Relaxed structures from a DFT study of these cases:
- C on N's site with added H near the interface of Si3N4 on the polar faces of GaN
- C on N's site near the interface of Si3N4 on the polar faces of GaN

They can include metastable forms and reference structures, such as a clean host or a free molecule. Learned potentials proposed many of the starting structures, and made any amorphous part.

A periodic cell (CGa75H22N145Si50, charge +1, net moment 1 μB), relaxed in r2SCAN:
293
Lattice="11.4786 0 0 -0.4415 11.4701 0 -0.2932 -0.2245 23.9293" pbc="T T T"
H 7.214 10.32 0.012
N 10.158 1.232 0.44
N 0.027 6.637 0.54
N 9.175 4.409 0.684
N 6.981 1.972 0.783
N 3.833 2.723 0.839
N 0.748 3.582 0.839
N 6.121 4.989 0.757
N 3.049 5.781 0.843
N 2.165 8.864 0.802
N 10.526 9.644 0.753
N 4.294 11.096 0.781
N 8.29 7.363 0.911
N 5.251 8.085 0.879
N 1.672 0.466 1.008
N 7.406 10.41 0.999
Ga 8.716 2.515 1.255
Ga 10.116 7.84 1.335
Ga 9.214 10.978 1.311
Ga 0.315 1.763 1.399
Ga 5.696 3.189 1.41
Ga 10.934 4.898 1.421
Ga 4.742 6.268 1.408
Ga 1.778 7.028 1.361
Ga 0.814 10.11 1.38
Ga 6.535 0.284 1.454
Ga 3.458 0.936 1.49
Ga 2.575 4.102 1.469
Ga 7.835 5.57 1.454
Ga 6.985 8.62 1.548
Ga 3.914 9.339 1.492
N 0.348 1.75 3.341
N 8.787 2.513 3.263
N 10.958 4.842 3.332
N 1.683 7.106 3.336
N 10.098 7.861 3.289
N 0.81 10.15 3.325
N 9.209 10.952 3.28
N 6.521 0.209 3.397
N 3.46 0.957 3.409
N 5.643 3.266 3.362
N 2.559 4.015 3.404
N 7.864 5.556 3.367
N 4.8 6.326 3.371
N 6.987 8.625 3.447
N 3.896 9.375 3.403
Ga 1.671 0.464 4.018
Ga 10.069 1.243 4.002
Ga 7.003 2.007 3.969
Ga 3.893 2.757 4.038
Ga 0.793 3.536 4.013
Ga 9.202 4.28 3.983
Ga 6.089 5.042 4.013
Ga 3.012 5.824 3.991
Ga -0.064 6.616 4.015
Ga 8.339 7.345 4.007
Ga 2.115 8.869 4.023
Ga 10.511 9.658 3.967
Ga 7.446 10.434 4.004
Ga 5.218 8.089 4.052
Ga 4.342 11.158 4.066
N 7 1.996 5.931
N 9.21 4.283 5.926
N 6.091 5.036 5.946
N 3.006 5.817 5.947
N -0.075 6.591 5.94
N 8.318 7.35 5.928
N 10.524 9.67 5.902
N 7.448 10.428 5.947
N 1.678 0.468 5.964
N 10.085 1.238 5.953
N 3.888 2.751 5.976
N 0.797 3.522 5.957
N 5.202 8.105 5.978
N 2.11 8.889 5.964
N 4.334 11.168 5.999
Ga 7.867 5.556 6.539
Ga 6.556 0.216 6.604
Ga 3.439 0.974 6.629
Ga 0.368 1.746 6.634
Ga 8.756 2.508 6.593
Ga 5.663 3.251 6.592
Ga 2.565 4.036 6.606
Ga 10.969 4.814 6.604
Ga 4.771 6.308 6.598
Ga 1.687 7.094 6.605
Ga 10.088 7.894 6.633
Ga 6.985 8.635 6.555
Ga 3.876 9.377 6.616
Ga 0.787 10.159 6.635
Ga 9.213 10.919 6.611
N 8.751 2.518 8.543
N 5.651 3.229 8.539
N 7.831 5.531 8.467
N 4.779 6.292 8.546
N 1.721 7.091 8.548
N 6.931 8.655 8.493
N 6.543 0.201 8.562
N 3.446 0.977 8.576
N 0.388 1.741 8.603
N 2.572 4.024 8.562
N 10.993 4.79 8.56
C 10.064 7.915 8.586
N 3.866 9.368 8.553
N 0.817 10.183 8.602
N 9.205 10.956 8.569
Ga 8.268 7.351 8.998
Ga 9.194 4.328 9.122
Ga 6.106 5.006 9.146
Ga -0.087 6.638 9.141
Ga 5.206 8.092 9.136
Ga 10.08 1.252 9.196
Ga 6.99 1.985 9.185
Ga 3.889 2.756 9.214
Ga 0.825 3.528 9.246
Ga 3.006 5.807 9.194
Ga 2.109 8.87 9.223
Ga 7.449 10.399 9.172
Ga 4.315 11.147 9.171
Ga 1.708 0.462 9.281
Ga 10.523 9.675 9.26
H 9.136 7.213 11.007
N 8.123 7.252 10.957
N 10.069 1.266 11.14
N 9.191 4.358 11.059
N 6.097 4.946 11.105
N 3.02 5.795 11.147
N -0.026 6.656 11.108
N 5.251 8.048 11.08
N 4.289 11.098 11.113
N 6.997 1.958 11.159
N 3.887 2.762 11.172
N 0.822 3.552 11.25
N 2.151 8.846 11.196
N 7.457 10.391 11.156
N 1.75 0.482 11.272
N 10.615 9.861 11.377
Ga 6.492 0.151 11.712
Ga 8.776 2.574 11.699
Ga 10.953 4.884 11.674
Ga 4.803 6.249 11.707
Ga 6.987 8.614 11.719
Ga 5.653 3.193 11.781
Ga 7.792 5.526 11.754
Ga 1.742 7.042 11.836
Ga 3.947 9.288 11.751
Ga 3.522 0.985 11.861
Ga 0.353 1.738 11.86
Ga 2.601 4.052 11.932
Ga 10.537 8.102 11.948
Ga 9.128 11.044 11.9
Ga 1.023 10.197 12.035
H 0.209 1.521 13.395
N 6.11 -0.033 13.544
H 3.834 1.132 13.456
N 8.944 2.949 13.558
N 10.805 5.186 13.613
N 8.1 5.771 13.64
N 5.026 6.091 13.604
N 6.997 8.274 13.597
N 10.029 7.809 13.693
N 2.951 4.272 13.808
N 1.41 7.135 13.758
N 4.074 8.673 13.751
N 9.028 -0.008 13.942
N 5.577 3.123 13.864
H -0.009 4.505 14.019
N 1.6 9.826 13.974
H 6.55 3.363 14.09
Si 9.159 4.562 14.102
H 4.286 9.612 14.126
Si 8.405 7.409 14.156
Si 5.504 7.599 14.201
Si -0.186 6.79 14.321
Si 4.562 4.637 14.36
H 0.45 2.642 14.467
Si 2.406 8.34 14.497
H 9.328 10.966 14.49
Si 5.575 1.304 14.559
Si 6.96 11.164 14.625
Si 8.825 1.71 14.72
N 0.554 3.382 15.167
N 7.243 1.362 15.275
Si 2.18 3.888 15.277
Si 0.903 10.591 15.266
N 1.518 0.797 15.516
N 10.675 10.625 15.682
N 9.208 4.315 15.768
N 4.651 0.432 15.906
N 10.091 1.82 15.918
N 3.373 2.719 15.853
N 5.702 7.633 15.912
N 8.477 7.839 15.864
N 6.597 10.158 15.933
N -0.377 6.759 16.049
N 4.715 4.815 16.093
Si 10.616 3.44 16.189
N 2.814 8.029 16.181
Si -0.107 0.788 16.285
Si 3.021 1.159 16.288
H 9.045 5.101 16.383
N 1.958 5.236 16.409
Si 7.046 8.572 16.449
Si 9.808 7.564 16.914
Si 4.385 7.911 16.912
N 1.294 10.013 16.906
Si 5.274 10.847 16.922
Si 4.544 3.322 16.985
H 6.419 2.034 17.064
Si 3.456 5.375 17.209
Si 0.511 5.72 17.181
Si -0.361 10.179 17.304
N 4.257 9.559 17.544
N 11.08 4.182 17.633
Si 2.519 9.153 17.611
N 5.697 2.337 17.724
H 6.812 6.027 17.848
N 2.59 1.334 17.937
N 10.309 8.896 17.949
N -0.147 0.297 18.009
N 9.4 6.413 18.102
N 4.071 6.679 18.11
N 6.858 0.101 18.179
N 3.501 3.982 18.205
N 7.092 8.747 18.161
H 2.033 0.596 18.341
H 8.744 2.119 18.648
N 0.61 6.724 18.608
Si 7.927 5.972 18.806
Si 2.674 2.713 18.942
Si 7.374 10.34 18.886
N 9.637 2.183 19.132
Si 10.06 3.864 19.067
Si 5.92 1.255 19.156
N 8.356 4.407 19.347
N 2.113 8.831 19.345
Si 10.357 0.662 19.419
Si 10.569 6.489 19.386
N 8.98 10.649 19.512
Si 6.504 8.107 19.726
Si 10.113 9.275 19.651
Si 4.281 6.259 19.832
N 4.978 -0.084 19.962
N 1.307 3.008 19.991
Si 1.612 7.249 19.953
N 3.809 2.282 20.132
N 10.93 4.954 20.091
N 5.431 4.884 20.174
N 2.571 5.84 20.284
N 7.5 6.845 20.258
N 9.906 7.751 20.328
N 4.897 7.907 20.283
N 6.64 9.737 20.324
N 6.398 2.455 20.377
Si 7.114 4.019 20.442
N 2.139 0.299 20.518
Si 1.13 4.639 20.62
N -0.026 9.869 20.608
Si 1.719 10.043 20.587
Si 3.773 0.722 20.798
Si 4.895 3.351 20.756
Si 4.784 9.718 20.808
N 10.982 0.917 21.14
Si 1.121 1.573 21.058
H -0.388 10.686 21.116
Si 8.697 7.359 21.476
H 0.166 8.213 21.529
N 0.711 7.351 21.574
N 3.138 9.861 21.688
Si 7.266 10.081 21.919
N 8.358 0.277 22.151
N 7.355 4.293 22.179
N 0.781 4.808 22.331
N 8.217 8.739 22.325
N 4.506 3.628 22.414
N 9.548 6.013 22.367
N 5.534 10.133 22.413
H 7.554 0.816 22.495
N 4.063 0.924 22.482
Si 9.792 1.255 22.487
N 10.109 3.025 22.52
N 1.644 2.238 22.58
H 5.481 6.119 22.555
Si -0.16 6.222 22.651
Si 8.959 4.392 22.838
Si 5.777 4.724 22.937
Si 3.431 2.4 23.047
Si 0.36 3.339 23.045
Si 4.057 10.816 22.957
H 1.938 8.617 23.709
H 10.137 9.389 23.662
H 7.938 7.295 23.83
H 4.994 7.916 23.788

A periodic cell (CGa75H22N145Si50, charge +1, net moment 1 μB), relaxed in r2SCAN:
293
Lattice="11.4786 0 0 -0.4415 11.4701 0 -0.2932 -0.2245 23.9293" pbc="T T T"
H 7.215 10.312 0.01
N 10.164 1.23 0.434
N 0.034 6.634 0.541
N 9.181 4.407 0.683
N 10.533 9.64 0.748
N 6.986 1.968 0.782
N 3.841 2.72 0.837
N 0.754 3.58 0.837
N 6.128 4.986 0.754
N 3.06 5.78 0.847
N 2.176 8.858 0.797
N 4.3 11.095 0.781
N 8.298 7.361 0.91
N 5.261 8.082 0.874
N 1.682 0.462 0.996
N 7.412 10.407 0.996
Ga 8.723 2.509 1.246
Ga 10.124 7.835 1.332
Ga 9.22 10.974 1.303
Ga 0.322 1.756 1.385
Ga 5.704 3.187 1.407
Ga 10.94 4.894 1.417
Ga 7.84 5.567 1.446
Ga 4.754 6.266 1.405
Ga 1.785 7.023 1.355
Ga 0.824 10.107 1.366
Ga 6.541 0.279 1.451
Ga 3.466 0.934 1.485
Ga 2.585 4.097 1.458
Ga 6.993 8.618 1.545
Ga 3.926 9.335 1.486
N 0.358 1.732 3.327
N 8.795 2.5 3.256
N 10.966 4.829 3.333
N 1.695 7.096 3.336
N 10.109 7.851 3.29
N 0.822 10.141 3.312
N 9.216 10.942 3.274
N 6.532 0.198 3.397
N 3.471 0.948 3.406
N 5.656 3.261 3.362
N 2.575 4.003 3.393
N 7.871 5.55 3.359
N 4.818 6.32 3.37
N 6.997 8.618 3.443
N 3.911 9.366 3.399
Ga 1.684 0.451 4.01
Ga 10.079 1.232 3.994
Ga 7.011 1.996 3.966
Ga 3.908 2.746 4.035
Ga 0.813 3.513 3.985
Ga 9.198 4.268 3.965
Ga 6.104 5.034 4.019
Ga 3.033 5.809 3.971
Ga -0.052 6.604 4.007
Ga 8.343 7.337 3.998
Ga 2.13 8.866 4.007
Ga 10.523 9.655 3.952
Ga 7.455 10.423 4.008
Ga 5.233 8.082 4.058
Ga 4.353 11.149 4.064
N 10.095 1.225 5.946
N 7.005 1.98 5.927
N 0.827 3.483 5.927
N 9.195 4.264 5.909
N 3.037 5.793 5.928
N 8.326 7.342 5.917
N 2.129 8.883 5.948
N 10.538 9.669 5.886
N 1.694 0.448 5.956
N 3.906 2.737 5.973
N 6.116 5.029 5.955
N -0.058 6.563 5.951
N 5.222 8.094 5.987
N 7.457 10.41 5.954
N 4.344 11.155 5.997
Ga 10.968 4.733 6.513
Ga 1.745 7.086 6.544
Ga 6.564 0.202 6.607
Ga 3.452 0.962 6.631
Ga 0.382 1.716 6.627
Ga 8.757 2.486 6.587
Ga 5.679 3.243 6.597
Ga 2.585 4.019 6.598
Ga 7.883 5.564 6.566
Ga 4.793 6.297 6.606
Ga 10.072 7.91 6.588
Ga 7.005 8.618 6.589
Ga 3.895 9.368 6.619
Ga 0.802 10.143 6.633
Ga 9.22 10.908 6.615
N 8.755 2.496 8.533
N 5.668 3.231 8.543
N 10.993 4.696 8.484
N 7.861 5.556 8.498
N 1.743 7.06 8.511
N 6.974 8.625 8.527
N 6.547 0.188 8.562
N 3.454 0.967 8.577
N 0.398 1.712 8.592
N 2.587 4.013 8.554
N 4.788 6.284 8.551
C 10.104 7.909 8.553
N 3.877 9.348 8.555
N 0.836 10.162 8.595
N 9.216 10.929 8.568
Ga -0.09 6.529 8.672
Ga 9.186 4.301 9.115
Ga 8.346 7.356 9.137
Ga 10.087 1.231 9.196
Ga 6.993 1.972 9.191
Ga 3.907 2.744 9.221
Ga 0.854 3.486 9.234
Ga 6.128 5.012 9.162
Ga 3.023 5.788 9.211
Ga 5.229 8.082 9.15
Ga 2.119 8.849 9.228
Ga 7.453 10.388 9.19
Ga 4.319 11.133 9.181
Ga 1.719 0.438 9.291
Ga 10.548 9.666 9.285
H 0.137 7.201 10.385
N 9.207 4.364 11.039
N 10.068 1.265 11.134
N 6.148 4.985 11.114
N 8.325 7.388 11.072
N 5.238 8.053 11.089
N 4.28 11.099 11.117
N 6.999 1.968 11.158
N 3.901 2.76 11.174
N 0.836 3.544 11.226
N 3.016 5.803 11.16
N 2.142 8.826 11.197
N 7.434 10.402 11.162
N 1.725 0.436 11.273
N -0.028 6.716 11.259
N 10.556 9.78 11.358
Ga 10.964 4.869 11.631
Ga 6.482 0.161 11.72
Ga 8.779 2.581 11.696
Ga 7.87 5.636 11.728
Ga 4.816 6.254 11.716
Ga 6.986 8.601 11.724
Ga 5.673 3.221 11.783
Ga 10.023 7.978 11.808
Ga 3.932 9.294 11.761
Ga 3.496 0.969 11.871
Ga 0.355 1.72 11.852
Ga 2.614 4.049 11.932
Ga 1.771 7.061 11.937
Ga 9.126 11.028 11.878
Ga 0.928 10.115 12.03
H 0.219 1.544 13.391
H 3.776 1.127 13.452
N 8.953 2.959 13.549
N 6.104 -0.008 13.552
N 10.804 5.217 13.566
N 8.083 5.779 13.645
N 5.013 6.107 13.613
N 6.98 8.29 13.618
N 9.989 7.838 13.687
N 2.954 4.277 13.805
N 1.425 7.129 13.816
N 4.059 8.688 13.765
N 9.026 0.002 13.938
N 5.581 3.137 13.87
H -0.005 4.551 13.986
N 1.576 9.822 13.979
H 6.552 3.384 14.094
Si 9.159 4.58 14.081
H 4.274 9.629 14.134
Si 8.39 7.418 14.179
Si 5.492 7.615 14.213
Si -0.215 6.846 14.289
Si 4.561 4.65 14.364
H 0.447 2.671 14.45
Si 2.396 8.355 14.527
H 9.325 10.972 14.481
Si 5.594 1.326 14.576
Si 6.961 11.173 14.625
Si 8.833 1.72 14.712
N 0.551 3.411 15.15
N 7.254 1.376 15.281
Si 2.177 3.906 15.274
Si 0.893 10.603 15.265
N 1.514 0.811 15.514
N 9.217 4.336 15.748
N 10.667 10.641 15.687
N 4.654 0.453 15.91
N 10.095 1.839 15.913
N 3.367 2.735 15.856
N 5.687 7.647 15.925
N 8.458 7.844 15.885
N 6.592 10.173 15.939
N -0.389 6.779 16.034
N 4.714 4.827 16.098
Si 10.619 3.461 16.176
N 2.806 8.047 16.208
Si -0.11 0.803 16.287
Si 3.018 1.173 16.285
H 9.047 5.122 16.36
N 1.959 5.251 16.41
Si 7.033 8.585 16.455
Si 9.803 7.576 16.913
Si 4.379 7.928 16.93
N 1.289 10.035 16.911
Si 5.272 10.863 16.926
Si 4.54 3.334 16.987
H 6.422 2.052 17.071
Si 3.454 5.388 17.213
Si 0.506 5.745 17.164
Si -0.366 10.193 17.306
N 11.079 4.198 17.625
Si 2.514 9.176 17.618
N 4.253 9.581 17.556
N 5.696 2.351 17.729
N 2.59 1.343 17.936
H 6.81 6.04 17.85
N -0.15 0.312 18.011
N 10.306 8.909 17.952
N 9.4 6.425 18.104
N 4.071 6.688 18.12
N 6.86 0.115 18.184
N 3.5 3.993 18.211
N 7.083 8.76 18.167
H 2.031 0.606 18.337
H 8.746 2.131 18.643
N 0.609 6.737 18.603
Si 7.928 5.984 18.805
Si 2.673 2.721 18.942
Si 7.372 10.351 18.89
N 9.636 2.196 19.134
Si 10.061 3.877 19.058
Si 5.921 1.265 19.158
N 8.355 4.417 19.345
Si 10.354 0.674 19.417
Si 10.57 6.5 19.383
N 2.112 8.842 19.35
N 8.979 10.659 19.517
Si 6.504 8.116 19.729
Si 10.113 9.285 19.653
Si 4.28 6.267 19.837
Si 1.611 7.258 19.948
N 4.981 -0.076 19.967
N 1.307 3.015 19.991
N 3.808 2.29 20.134
N 10.931 4.964 20.088
N 5.431 4.894 20.18
N 2.568 5.848 20.285
N 7.501 6.854 20.261
N 9.908 7.76 20.33
N 4.897 7.915 20.29
N 6.641 9.746 20.329
N 6.399 2.464 20.38
Si 7.115 4.028 20.439
N 2.14 0.305 20.519
Si 1.13 4.647 20.616
N -0.027 9.877 20.616
Si 1.718 10.05 20.592
Si 3.774 0.729 20.798
Si 4.895 3.358 20.755
Si 4.785 9.725 20.809
N 10.983 0.925 21.139
Si 1.123 1.58 21.055
H -0.389 10.695 21.12
Si 8.699 7.367 21.475
H 0.165 8.218 21.531
N 0.712 7.358 21.575
N 3.138 9.866 21.693
Si 7.268 10.088 21.921
N 8.359 0.284 22.151
N 7.359 4.298 22.178
N 0.783 4.813 22.33
N 8.219 8.745 22.33
N 4.508 3.633 22.415
N 9.55 6.019 22.369
N 5.536 10.138 22.417
H 7.555 0.824 22.492
N 4.066 0.928 22.483
Si 9.795 1.259 22.481
N 10.113 3.03 22.52
N 1.648 2.242 22.579
H 5.486 6.124 22.56
Si -0.158 6.226 22.646
Si 8.963 4.396 22.835
Si 5.781 4.727 22.933
Si 3.435 2.402 23.044
Si 0.363 3.343 23.041
Si 4.059 10.819 22.956
H 1.951 8.609 23.704
H 10.137 9.381 23.657
H 7.948 7.297 23.829
H 5.004 7.912 23.784

A periodic cell (CGa75H22N145Si50, charge +1, net moment 1 μB), relaxed in r2SCAN:
293
Lattice="11.4786 0 0 -0.4415 11.4701 0 -0.2932 -0.2245 23.9293" pbc="T T T"
H 7.196 10.311 0.012
N 10.156 1.235 0.434
N 0.029 6.63 0.534
N 9.179 4.405 0.68
N 6.985 1.967 0.791
N 3.836 2.717 0.837
N 0.756 3.57 0.832
N 6.125 4.982 0.76
N 2.167 8.859 0.809
N 10.53 9.639 0.759
N 4.298 11.094 0.779
N 1.679 0.447 0.899
N 3.052 5.774 0.888
N 8.291 7.355 0.909
N 5.257 8.079 0.88
N 7.403 10.407 0.996
Ga 8.727 2.504 1.251
Ga 10.12 7.838 1.324
Ga 9.216 10.975 1.294
Ga 0.369 1.703 1.364
Ga 5.692 3.176 1.411
Ga 10.94 4.878 1.415
Ga 4.763 6.266 1.413
Ga 1.768 7.038 1.356
Ga 0.83 10.163 1.367
Ga 6.527 0.278 1.454
Ga 3.397 0.911 1.462
Ga 2.572 4.07 1.469
Ga 7.842 5.561 1.454
Ga 6.993 8.618 1.548
Ga 3.916 9.339 1.485
N 0.346 1.745 3.33
N 8.788 2.507 3.266
N 10.96 4.829 3.329
N 1.691 7.085 3.328
N 10.098 7.843 3.279
N 0.812 10.125 3.337
N 9.204 10.947 3.27
N 6.524 0.199 3.403
N 3.47 0.95 3.403
N 5.648 3.261 3.368
N 2.564 4.003 3.404
N 7.868 5.547 3.368
N 4.808 6.316 3.376
N 6.994 8.616 3.448
N 3.907 9.364 3.402
Ga 10.507 9.647 3.926
Ga 1.674 0.459 3.971
Ga 10.078 1.237 3.987
Ga 7.007 1.998 3.965
Ga 3.899 2.738 4.031
Ga 0.793 3.516 4.001
Ga 9.204 4.271 3.982
Ga 6.101 5.031 4.02
Ga 3.02 5.807 3.986
Ga -0.06 6.601 4
Ga 8.344 7.334 4.003
Ga 2.124 8.852 3.998
Ga 7.448 10.427 4.003
Ga 5.229 8.083 4.055
Ga 4.339 11.154 4.06
N 1.678 0.457 5.943
N 7.001 1.986 5.933
N 9.211 4.278 5.931
N 3.02 5.8 5.945
N -0.064 6.575 5.927
N 8.33 7.341 5.926
N 2.123 8.862 5.947
N 10.493 9.655 5.869
N 10.086 1.228 5.95
N 3.897 2.74 5.979
N 0.806 3.507 5.953
N 6.111 5.03 5.959
N 5.221 8.092 5.987
N 7.446 10.414 5.956
N 4.33 11.155 6.005
Ga 0.758 10.126 6.481
Ga 6.554 0.206 6.6
Ga 3.437 0.969 6.617
Ga 0.37 1.732 6.619
Ga 8.758 2.501 6.587
Ga 5.672 3.246 6.594
Ga 2.571 4.022 6.602
Ga 10.976 4.798 6.592
Ga 7.883 5.563 6.566
Ga 4.782 6.295 6.603
Ga 1.696 7.071 6.592
Ga 10.097 7.877 6.608
Ga 7.008 8.616 6.579
Ga 3.89 9.357 6.608
Ga 9.208 10.914 6.601
H 1.934 10.554 8.211
N 8.75 2.512 8.54
N 5.664 3.234 8.546
N 10.999 4.775 8.544
N 7.87 5.567 8.502
N 1.744 7.036 8.535
C 10.146 7.93 8.546
N 6.981 8.632 8.521
N 1.01 10.202 8.505
N 6.541 0.195 8.564
N 3.429 0.959 8.59
N 0.374 1.745 8.601
N 2.581 3.999 8.564
N 4.796 6.281 8.551
N 3.88 9.346 8.558
N 9.223 10.953 8.567
Ga 9.205 4.319 9.127
Ga -0.065 6.606 9.146
Ga 8.366 7.368 9.119
Ga 5.244 8.076 9.142
Ga 10.069 1.257 9.207
Ga 6.993 1.981 9.188
Ga 3.908 2.747 9.22
Ga 0.827 3.533 9.248
Ga 6.139 5.016 9.159
Ga 3.034 5.77 9.204
Ga 7.442 10.395 9.182
Ga 4.323 11.133 9.19
Ga 2.169 8.741 9.272
Ga 10.437 9.653 9.328
Ga 1.678 0.568 9.377
N 10.063 1.252 11.148
N 9.199 4.342 11.057
N 6.144 4.978 11.116
N -0.038 6.616 11.086
N 8.334 7.372 11.056
N 5.244 8.043 11.083
N 4.275 11.087 11.124
N 6.993 1.957 11.159
N 3.899 2.745 11.182
N 3.017 5.788 11.159
N 2.145 8.816 11.203
N 7.437 10.394 11.156
N 1.712 0.437 11.312
N 0.831 3.52 11.256
N 10.564 9.761 11.335
Ga 6.483 0.151 11.715
Ga 8.769 2.573 11.703
Ga 10.959 4.864 11.666
Ga 7.873 5.625 11.722
Ga 4.808 6.247 11.708
Ga 10.097 7.883 11.719
Ga 7.002 8.585 11.706
Ga 5.674 3.215 11.774
Ga 1.679 7.024 11.84
Ga 3.938 9.276 11.765
Ga 3.502 0.958 11.888
Ga 0.332 1.724 11.893
Ga 2.61 4.039 11.919
Ga 9.125 11.011 11.886
Ga 0.927 10.094 12.028
H 0.189 1.527 13.426
N 6.114 -0.011 13.548
H 3.756 1.112 13.464
N 8.936 2.95 13.559
N 10.784 5.195 13.6
N 8.074 5.776 13.646
N 5.011 6.097 13.611
N 10.002 7.818 13.627
N 6.983 8.287 13.602
N 2.971 4.26 13.819
N 1.413 7.101 13.763
N 4.06 8.673 13.754
N 9.035 -0.014 13.937
N 5.588 3.124 13.881
H -0.026 4.529 14.018
N 1.565 9.795 13.965
H 6.566 3.369 14.087
Si 9.141 4.571 14.095
H 4.263 9.61 14.138
Si 8.404 7.422 14.15
Si 5.501 7.61 14.204
Si -0.222 6.829 14.271
Si 4.59 4.641 14.375
H 0.454 2.663 14.463
Si 2.389 8.322 14.495
H 9.335 10.96 14.486
Si 5.623 1.318 14.579
Si 6.97 11.157 14.619
Si 8.841 1.707 14.714
N 0.552 3.403 15.164
N 7.266 1.358 15.288
Si 2.163 3.921 15.294
Si 0.896 10.587 15.256
N 1.527 0.797 15.498
N 10.673 10.639 15.68
N 9.197 4.321 15.763
N 4.661 0.464 15.9
N 10.103 1.832 15.911
N 3.352 2.752 15.863
N 5.697 7.639 15.914
N 8.474 7.858 15.859
N 6.591 10.165 15.931
N -0.386 6.785 16.021
N 4.725 4.827 16.101
Si 10.609 3.457 16.185
N 2.81 8.034 16.182
Si -0.099 0.799 16.281
Si 3.025 1.169 16.269
H 9.039 5.113 16.373
N 1.96 5.263 16.409
Si 7.043 8.579 16.447
Si 9.807 7.581 16.903
Si 4.383 7.926 16.911
N 1.292 10.023 16.898
Si 5.278 10.862 16.921
Si 4.553 3.34 16.994
H 6.432 2.055 17.07
Si 3.457 5.395 17.213
Si 0.499 5.754 17.162
Si -0.361 10.192 17.302
N 4.25 9.578 17.531
N 11.08 4.206 17.621
Si 2.513 9.164 17.608
N 5.701 2.35 17.723
H 6.815 6.036 17.841
N 2.596 1.349 17.919
N 10.307 8.91 17.945
N -0.136 0.312 18.005
N 9.401 6.429 18.094
N 4.075 6.695 18.111
N 6.859 0.114 18.176
N 3.499 3.993 18.199
N 7.089 8.759 18.159
H 2.02 0.617 18.31
N 0.608 6.744 18.596
H 8.746 2.135 18.651
Si 7.93 5.984 18.799
Si 2.673 2.72 18.939
Si 7.376 10.353 18.884
N 9.647 2.199 19.12
Si 10.065 3.88 19.059
Si 5.92 1.264 19.159
N 8.36 4.419 19.342
N 2.114 8.844 19.34
Si 10.364 0.678 19.418
Si 10.569 6.507 19.379
N 8.983 10.666 19.504
Si 10.114 9.29 19.648
Si 6.507 8.119 19.725
Si 4.284 6.274 19.835
Si 1.61 7.263 19.946
N 4.982 -0.074 19.955
N 1.303 3.02 19.97
N 3.817 2.291 20.119
N 10.936 4.971 20.082
N 5.43 4.894 20.167
N 2.571 5.853 20.274
N 7.501 6.853 20.253
N 9.903 7.766 20.324
N 4.899 7.918 20.282
N 6.644 9.749 20.322
N 6.403 2.467 20.372
Si 7.118 4.03 20.439
N 2.144 0.314 20.503
Si 1.133 4.649 20.613
N -0.024 9.882 20.603
Si 1.721 10.058 20.584
Si 3.777 0.731 20.795
Si 4.897 3.361 20.756
Si 4.785 9.729 20.808
N 10.988 0.929 21.135
Si 1.129 1.587 21.053
H -0.385 10.696 21.117
Si 8.697 7.368 21.474
H 0.171 8.227 21.525
N 0.711 7.362 21.565
N 3.139 9.874 21.68
Si 7.266 10.091 21.92
N 8.362 0.285 22.143
N 7.36 4.299 22.175
N 0.785 4.823 22.325
N 8.212 8.744 22.323
N 4.51 3.636 22.412
N 9.549 6.019 22.36
N 5.533 10.143 22.409
H 7.559 0.825 22.488
N 4.075 0.935 22.473
Si 9.799 1.259 22.492
N 1.667 2.28 22.547
N 10.12 3.033 22.514
H 5.487 6.118 22.56
Si -0.162 6.231 22.645
Si 8.966 4.394 22.835
Si 5.784 4.721 22.94
Si 3.429 2.402 23.045
Si 0.373 3.346 23.039
Si 4.055 10.825 22.958
H 1.938 8.627 23.717
H 10.157 9.395 23.667
H 7.935 7.284 23.828
H 5.004 7.908 23.79
